Calculated properties

When BaAlSiH [No. 156] ((0001) in-plane biaxial strain of -0.5%) is calculated with GGA-PBE, the strain normal to the (0001) plane is 0.367 %. When Ga2TeSe [No. 187] ((0001) in-plane biaxial strain of -2%) is calculated with PBE+D3(BJ), the strain normal to the (0001) plane is 1.127 %. When WVS4 [No. 187] ((0001) in-plane biaxial strain of -2%) is calculated with PBE+D3(BJ), the strain normal to the (0001) plane is 0.587 %. When WMo3S6Se2 [No. 156] ((0001) in-plane biaxial strain of +1.5%) is calculated with PBE+D3(BJ), the strain normal to the (0001) plane is -0.507 %. We ran GGA-PBEsol on CsKHfF6 [No. 156] ((0001) in-plane biaxial strain of +1.2%) and found that its strain normal to the (0001) plane is -0.952 %. When Ge2As2Te5 [No. 164] ((0001) in-plane biaxial strain of -1%) is calculated with rev-vdW-DF2, the strain normal to the (0001) plane is 1.206 %. We ran GGA-PBE on α-quartz SiO2 [P3221] (+1.6% biaxial strain in the (0001) plane) and found that its strain normal to the (0001) plane is -0.329 %. When MoSTe [No. 156] ((0001) in-plane biaxial strain of +1.6%) is calculated with PBE+D3(BJ), the strain normal to the (0001) plane is -0.682 %. We ran GGA-PBEsol on Zr4VC5 [No. 166] ((0001) in-plane biaxial strain of +1.5%) and found that its strain normal to the (0001) plane is -0.922 %. When Sc2InGaO6 [No. 146] ((0001) in-plane biaxial strain of -2.25%) is calculated with GGA-PBEsol, the strain normal to the (0001) plane is 2.219 %. We ran GGA-PBEsol on In5Sn [No. 155] ((0001) in-plane biaxial strain of +1%) and found that its strain normal to the (0001) plane is -1.253 %. We ran GGA-PBEsol on In4PSb3 [P3m1] (+1.6% biaxial strain in the (0001) plane) and found that its strain normal to the (0001) plane is -0.873 %. We ran r²SCAN on HfMo3N4 [No. 164] ((0001) in-plane biaxial strain of -1.5%) and found that its strain normal to the (0001) plane is 0.900 %. When 4H-zinc sulfide [No. 186] ((0001) in-plane biaxial strain of +1.6%) is calculated with GGA-PBEsol, the strain normal to the (0001) plane is -1.017 %. We ran GGA-PBEsol on alpha-molybdenum diboride ((0001) in-plane biaxial strain of -3%) and found that its strain normal to the (0001) plane is 2.939 %. When Zr3Ge3N8 [No. 146] ((0001) in-plane biaxial strain of -2%) is calculated with r²SCAN, the strain normal to the (0001) plane is 0.929 %.